First-principles data

Task: estimate the DFT (LDA) result for tetragonal Cu$_{3}$SnTe$_{4}$ (I$\bar{4}$2m).
Answer: formation energy -0.1 eV/atom

Q: What does hybrid DFT (HSE06) give for cubic LiTl2AlCl6 (Fm-3m, no. 225)?
A: The formation energy is -1.5 eV/atom.

Q: What does PET-OMat-S (machine-learned potential) give for hexagonal Cd$_{2}$MgS$_{3}$ (P6$_{3}$mc)?
A: The formation energy is -0.9 eV/atom.

Task: estimate the DFT (PBEsol) result for Li2Ca2Br5Cl (P1).
Answer: formation energy -2.0 eV/atom

Task: estimate the RPA@r2SCAN result for cubic NbSi (Fm$\bar{3}$m).
Answer: formation energy -0.2 eV/atom

Task: estimate the optB88-vdW result for orthorhombic V$_{2}$NbSb (Ama2) (remark: doubtful: it includes the strain energy of another functional's geometry).
Answer: formation energy -0.1 eV/atom

Task: estimate the vdW-DF-cx result for orthorhombic MoAg (Amm2) (remark: doubtful: it includes the strain energy of another functional's geometry).
Answer: formation energy 0.5 eV/atom

Q: What does r2SCAN+SOC give for monoclinic La$_{2}$Pt$_{2}$SbAs (C2/m)?
A: The formation energy is -1.4 eV/atom.